DFT results

Calculations on an isolated system of one neutral sulfur atom and one neutral gold atom (lowest electronic state found, relative to the separated-atom limit) with scalar-relativistic PBE0 (remark: not checked against measurements) yield a two-body interaction energy at 1.3 Å separation of 31.48 eV, a two-body interaction energy at 1.4 Å separation of 18.73 eV, a two-body interaction energy at 1.5 Å separation of 10.44 eV, a two-body interaction energy at 1.6 Å separation of 5.082 eV, a two-body interaction energy at 1.8 Å separation of -0.411 eV and a two-body interaction energy at 2 Å separation of -2.288 eV.